We ran HSE12s on a nanosheet of Y2GeCl2 (R-3m) (3-layer) and found that its CBM depth below vacuum is 3.99 eV. We ran HSE06 on a (001)-oriented film of CaO2 (≈14 Å thick, Ca → Sr substitution at the outermost Ca sites) and found that its CBM depth below vacuum is 0.81 eV. When a ScHfTaO6(100) slab (P42nm) (7.2 Å slab) is calculated with HSEsol, the CBM depth below vacuum is 3.77 eV. We ran LDA on the (100) surface of Tl2PtCl5Br (I4mm) (6.9 Å film) and found that its CBM depth below vacuum is 5.34 eV. When a sheet of Y2O2BrI (P4mm) (1 layer) is calculated with r2SCAN+D3(BJ), the CBM depth below vacuum is 2.48 eV. When a CsLiTiF6(11-20) slab (P312) (10.6 Å slab) is calculated with MS-B86bl, the CBM depth below vacuum is 3.72 eV. We ran r2SCAN on a SnGe(001) slab (Pmma) (d_slab = 12.3 Å, hydrogen termination) and found that its CBM depth below vacuum is 4.52 eV. We ran r2SCAN on a CsTl2NbTe4(100) slab (I-42m) (12.3 Å slab) and found that its CBM depth below vacuum is 3.98 eV. When Te at the S position (TeS) (site 1 of 3) in a sheet of Pt2S3Se (doped with 8.33% tellurium) is calculated with HSEsol (remark: doubtful), the CBM depth below vacuum is 4.17 eV. We ran SG4 on the (010) surface of SnZrS3 (Pnma) (7.4 Å film) and found that its CBM depth below vacuum is 4.28 eV. When an InAlAs2(11-20) slab (P3m1) (4.1 Å slab) is calculated with HSE06, the CBM depth below vacuum is 3.39 eV. We ran HSE06 on a Rb2Te5(001) slab (C2/m) (10.2 Å slab) and found that its CBM depth below vacuum is 2.43 eV.